Computed values

aqueous cleavage of the Si-O bond of Si(OH)-O at a corner of the cube Si8O12, whose other corners bear H (a cluster model of SiO2) by HF2⁻, with 3 extra explicit water molecules and 1 M etchant, via an associative route
functional: PBE0-D3(BJ)/SMD//B3LYP-D4
remark: this method missed its lab check
Gibbs energy change ΔG for forming the prereaction complex from the separated reactants at 25 °C: 16.5 kJ/mol
Gibbs free energy of the intermediate (adduct) relative to the separated reactants at 25 °C: 22.9 kJ/mol
Gibbs free energy of TS2 (Si–O bond cleavage with H transfer) relative to the separated reactants at 25 °C: 60.0 kJ/mol
G(product complex) − G(separated reactants) at 25 °C: 12.2 kJ/mol